Simulation summary

r2SCAN+rVV10 gives the (010) surface of Ba12FeSi3S20 [Pm] (ending in 2 Ba over 2 S, from the bulk band edges) an electron affinity of 2.90 eV.
HSE gives a Cr substitutional on Ga in Ga2SrSi2O8 [C2/c, #15] (8f site, fractional coordinates 0.13, 0.07, 0.88) a (+2/+1) level relative to the valence band maximum of 0.56 eV, a (+2/+1) level's depth below the conduction band minimum of 5.30 eV, a (+1/0) level relative to the valence band maximum of 2.88 eV, a (+1/0) level's depth below the conduction band minimum of 2.98 eV, a (0/-1) level relative to the valence band maximum of 4.56 eV and a (0/-1) level's depth below the conduction band minimum of 1.30 eV.
HSE gives a random alloy of Ba2LaNb0.5Bi0.5O6 [C2/m] a calculated band gap including spin-orbit coupling of 3.86 eV.
HSE gives the random-alloy phase of Zn(VxAl1−x)2O4 (x = 0.375) [I4_1/amd, #141] a calculated bandgap of 2.83 eV.